We ran PBE on NaCoO2 (Pmmn) (+2% uniaxial strain along [001]) and found that its average volume per atom is 10.8 Å³ per atom. When Al4As3PO16 (I-4) (under uniaxial strain of +3% in the [001] direction) is calculated with HSE06@PBE, the calculated band gap is 6.24 eV. When S (Pm-3m) is calculated with r2SCAN, the bulk elastic modulus is 92 GPa. In experiments on S (orthorhombic, Fddd), the bulk modulus is 7.7 GPa. When a freestanding sheet of ordered In0.5Ga0.5S0.25Se0.75 (ε_biax = +4.8% in plane) is calculated with r2SCAN (remark: doubtful), the ionization potential is 6.09 eV.